DFT results

monoclinic hafnium oxide, (Sn<sub>Hf</sub> + La<sub>Hf</sub>) complex | PBE0 | pair binding energy ((La<sub>Hf</sub>-Sn<sub>Hf</sub>)[0] from La<sub>Hf</sub>[0] + Sn<sub>Hf</sub>[0], energy released on pairing) 0.45 eV | pair binding energy ((La<sub>Hf</sub>-Sn<sub>Hf</sub>)[-] from La<sub>Hf</sub>[-] + Sn<sub>Hf</sub>[0], energy released on pairing) 0.21 eV | pair binding energy ((La<sub>Hf</sub>-Sn<sub>Hf</sub>)[3-] from La<sub>Hf</sub>[-] + Sn<sub>Hf</sub>[2-], energy released on pairing) -0.14 eV
Cu<sub>3</sub>GaAl<sub>2</sub>Se<sub>6</sub> (C2, no. 5), V<sub>Cu</sub>, Wyckoff site 2b, x = 0, y = 0.25, z = 0.5 | HSE06 | E(0/-) - E<sub>VBM</sub> 0.08 eV | E<sub>CBM</sub> - E(0/-) 1.83 eV
Na<sub>2</sub>PtSe<sub>2</sub> (Cmc2<sub>1</sub>, no. 36), V<sub>Pt</sub>, optimal growth conditions for forming the defect | r²SCAN with HSE06 band edges (remark: further charges may be stable) | E<sub>form</sub> (E<sub>F</sub> at midgap) 0.96 eV
Nd(SO4)(OH) (P21/c), F on O's site, site 4e at 0.24 0.59 0.04 | HSE06 (remark: 4f levels left out) | E(+/-) - E<sub>VBM</sub> 4.97 eV | E<sub>CBM</sub> - E(+/-) 2.41 eV
orthorhombic MnNiGe | r²SCAN | magnetic moment on the manganese atom 3.53 μB | magnetic moment on the germanium atom -0.11 μB; vs experiment: ordered moment = 2.86 μB (TiNiSi type, for Mn, 80 K, approximate literature value)
yttrium oxynitrate (010) (Pcca, no. 54), O-terminated, with N beneath, from the bulk band edges | HSE06 | conduction band minimum below the vacuum level 4.46 eV
Ba<sub>3</sub>CaBi<sub>2</sub>O<sub>9</sub> (10-10) (P-3m1, no. 164), terminated by a half layer of O, with BaBiO, 2 O and BaCaO beneath | r²SCAN | E<sub>surf</sub> 0.92 J/m2
ferroelectric strontium bismuth niobate, small hole polaron | r²SCAN | polaron binding energy 0.55 eV | level energy relative to the VBM (E − E<sub>VBM</sub>) 1.68 eV | lattice distortion energy 1.13 eV | barrier height for site-to-site hopping 0.39 eV